DFT results

With r2SCAN, we obtain for Ir on Zr's site at the I2 stacking fault on (0001) in Zr (space group P63/mmc) (remark: this method missed its lab check; the reference site may not be converged; a lower structure may be missing) a change in the fault energy per 1% of sites (estimated for a dilute random solution) of -23.0 mJ/m².

Calculations on the gas-phase reaction Ga(NEt2) → Ga + NEt2 with ωB97M(2)//PBE0-D3(BJ) (remark: not checked against measurements) yield a bond dissociation enthalpy at 298 K of 307.7 kJ/mol.

Calculations on SiCl3OH/Mo5Si3(110) (Si-terminated) with r2SCAN+rVV10//rev-vdW-DF2 (remark: the same calculation in rev-vdW-DF2 missed its lab check on binding energies) yield a harmonic free energy of adsorption at 10 Pa (200 °C) of 0.77 eV, a harmonic free energy of adsorption at 10 Pa (300 °C) of 1.02 eV and a harmonic free energy of adsorption at 10 Pa (400 °C) of 1.27 eV.

With r2SCAN with half a core hole, we obtain for an O atom (neighbours Ga at 1.88 Å (which has 5 O), Zn at 2.10 Å (5 O), In at 2.14 Å (5 O), In at 2.35 Å (5 O); 2.62 Å from the defect) at an O vacancy (charge 0; the missing O was bonded to 3 In and 1 Zn; nearest metals Zn at 1.6 Å, In at 2.0 Å, In at 2.3 Å, In at 2.5 Å and Zn at 3.0 Å) in InGaZnO4 with an amorphous structure (remark: such values missed their lab check; a learned potential made the glass) a shift of the onset of the O K-edge absorption (relative to the same atom without the defect) of -0.90 eV and a shift of the centroid of the O K-edge absorption (relative to the same atom without the defect) of -0.06 eV.

With r2SCAN+rVV10, we obtain for anatase TiO2 with 1 Sc for Ti and 1 V for Ti in 8 formula units (lowest arrangement found, stress-free, space group P-42m) (remark: not checked against measurements) a share of O in the valence band edge of 0.97, a share of V in the conduction band edge of 0.74, a share of Ti in the conduction band edge of 0.11, a share of O in the conduction band edge of 0.08 and a share of Sc in the conduction band edge of 0.06.

With transition-state theory on optB88-vdW//r2SCAN+rVV10, we obtain for the reaction [I]* + HfCl4 → Cl* + [I]HfCl3 at a full inhibitor layer of iodoethane (bound by EtI → C2H4* + I* + ½ H2; 2.5 per nm²) on Ru (0001), bare (1.57 nm² cell, gas at 10 Pa) (remark: not checked against measurements; no saddle was found; the products lie above the transition state; with estimated vibrations) a log10 of the reaction probability per collision (250 °C) of -10.9.

Calculations on electron-impact ion-pair formation of W⁺ and O⁻ from gas-phase WO with B2GP-PLYP-D3(BJ)//ωB97X-D3(BJ) (remark: not checked against measurements; includes a large, rough spin-orbit shift; a ground state's spin is unsure) yield a thermochemical threshold energy at 0 K of 13.78 eV.

With ωB97M-V//r2SCAN+rVV10, we obtain for the reaction N2(g) → N2* (addition to dangling bonds; one N atom bonds to each site) at two neighbouring atoms of a step's edge (bare Si and bare Si) on otherwise H-passivated 4H-SiC(000-1) surface with bilayer-high steps (2.62 nm² cell) (remark: not checked against measurements; a structure isn't fully relaxed; its electronic state is in doubt) an adsorption energy before reaction (negative if bound) of -0.12 eV and a reaction energy (from the separated reactants to the product) of -0.67 eV.

With r2SCAN+rVV10//rev-vdW-DF2, we obtain for breakdown of Co(CO)(NO) already adsorbed on Al/Co-terminated CoAl(110) into Co(NO)* and CO* (remark: this method puts whole depositions too far uphill; the energy of spin polarization is rev-vdW-DF2's; the slab's lower magnetic state isn't used) a reaction energy (each species adsorbed separately) of 0.09 eV.

With r2SCAN-D4//ωB97X-D3(BJ), we obtain for gaseous RuCpEt (name: (cyclopentadienyl)(ethyl)ruthenium) (remark: not checked against measurements) a vertical ionization energy of 6.67 eV, an adiabatic ionization energy of 6.40 eV, a vertical electron affinity of 0.24 eV, an adiabatic electron affinity of 0.50 eV and an anion vertical detachment energy of 0.64 eV.

Calculations on 3R-stacked bilayer MoSe2 (AbA BcB) (at +1% biaxial strain, sites lettered from the bottom, anions in capitals) with rev-vdW-DF2 with spin-orbit coupling (remark: not checked against measurements) yield a valence band maximum relative to the vacuum above (at Γ) of -5.300 eV, a share of the valence band maximum on layer 1 from the bottom of 47 %, a share of the valence band maximum on layer 2 from the bottom of 53 %, a conduction band minimum relative to the vacuum above (at K) of -4.221 eV, a share of the conduction band minimum on layer 1 from the bottom of 100 % and a share of the conduction band minimum on layer 2 from the bottom of 0.00 %.

With rev-vdW-DF2, we obtain for atomic H adsorbed on Rh(111) precovered with 1.9 (Cp) per nm² (1.57 nm² cell) a net Bader charge on the adsorbate of -0.18 e, a work function change on adsorption of -0.01 eV and a highest harmonic wavenumber of the adsorbate of 1092 cm-1.

With transition-state theory on rev-vdW-DF2//r2SCAN+rVV10, we obtain for HfCl4 adsorbed on Si(100)-(2×1) with two H per dimer, one on each dimer atom (1.18 nm² cell, gas at 10 Pa) (remark: not checked against measurements) a log10 of the equilibrium fractional coverage by the intact molecule, ignoring reactions (250 °C) of -9.1.

Calculations on polar orthorhombic HfO2 with Ti substituting for 3.12% of the cations (stress-free, one quasi-random Hf31TiO64 cell, single domain, axis 1 the long one and 3 along the polarization as counted from fluorite) with LDA (remark: not checked against measurements) yield a piezoelectric constant e33 of -1.49 C/m², a piezoelectric constant e31 of -1.42 C/m², a piezoelectric constant e32 of -1.44 C/m², a piezoelectric constant e15 of -0.21 C/m² and a piezoelectric constant e24 of 0.74 C/m².

Calculations on the reaction O-H* + AlMe2Cl → O-AlMeCl* + CH4 (first ligand exchange) on amorphous Ta2O5 with 4.7 OH/nm² (1.27 nm² cell) with r2SCAN+rVV10 (remark: one patch of a glass that a learned potential made) yield a length of the new Al-O bond in the product of 1.82 Å.

Calculations on an aluminum–nitrogen divacancy (V_Al–V_N) in AlN (charge -1, spin 1/2, about Cs symmetry, nucleus: Al with 4 N at 1.88 to 1.90 Å, 3.02 Å from the atom with the most spin, mean of 2 alike) with PBEsol on HSE06 geometries (remark: the isotropic part lacks core polarization) yield an isotropic ²⁷Al hyperfine coupling a of 6.99 MHz and an axial ²⁷Al hyperfine coupling b (A∥ = a + 2b) of 0.47 MHz.

Calculations on solid Co2Sn2(Me)6(C2)(CO)6 (C2 has SMILES [C-]#[C-]) (molecular crystal, space group P-1, 2 formula units per primitive cell) with rev-vdW-DF2 yield a density of 2.071 g/cm³.

With r2SCAN, we obtain for monoclinic P21/c Hf0.5Zr0.5O2 with 6.25% cation-site Al doping and 1.56% of O sites vacant for charge compensation (clamped to the polar phase's (001) plane at +1% biaxial strain, in its own lowest orientation, one quasi-random Hf15Zr15Al2O63 cell) (remark: not checked against measurements) a shortest edge of the pseudocubic cell of 5.080 Å, a middle edge of the pseudocubic cell of 5.168 Å and a longest edge of the pseudocubic cell of 5.313 Å.

Calculations on IrI on Ir(111) with r2SCAN+rVV10//rev-vdW-DF2 (remark: the same calculation in rev-vdW-DF2 missed its lab check) yield a formation energy (against Ir(s), HI(g) and H2(g)) of -0.44 eV.

With rev-vdW-DF2, we obtain for the reaction CHCHCHCHC* → CHCHCHCH* + C* on Si-terminated C54-TiSi2(111) (remark: the surface itself rearranges) a C-C distance in the transition state (breaking bond) of 2.11 Å, a magnitude of the transition state's imaginary frequency (rigid slab) of 249 cm-1, a net Bader charge on the adsorbate in the transition state of -3.74 e and a zero-point correction to the forward barrier of -0.09 eV.

Calculations on Zn_BV_N in an unsupported honeycomb BN monolayer (h-BN) with r2SCAN+rVV10 with spin–orbit coupling (remark: such values missed their lab check) yield a transition level above valence band (0/-1) of 4.23 eV and a transition level relative to the vacuum level (0/-1) of -1.81 eV.

Calculations on GaN (wurtzite), Mg content 16.7% and Ge content 16.7% of cation sites (stress-free, one quasi-random Ga32Mg8Ge8N48 cell) with LDA (remark: not checked against measurements) yield a static permittivity perpendicular to c (at fixed strain) of 9.89 and a static permittivity along c (at fixed strain) of 10.86.

With HSE06, we obtain for wurtzite AlN with Mg on 6.25% of the cation sites and W on 2.08% of the cation sites (stress-free, one quasi-random Al44Mg3WN48 cell) (remark: this method missed its lab check) a computed band gap (counting any defect levels) of 3.1 eV.

With harmonic transition-state theory on r2SCAN+rVV10//rev-vdW-DF2, we obtain for the reaction Mo((CH3)3CNH)N* → MoN* + (CH3)3CNH* on Mo/N-terminated β-Mo2N(001) (remark: the same calculation in rev-vdW-DF2 missed its lab check on barriers; no saddle, as the path falls straight to the products) a log10 of the forward rate constant in s⁻¹ (200 °C) of 1.9, a log10 of the forward rate constant in s⁻¹ (300 °C) of 3.7, a log10 of the forward rate constant in s⁻¹ (400 °C) of 4.9 and a log10 of the backward rate constant in s⁻¹ (300 °C, per site at unit coverages) of 10.3.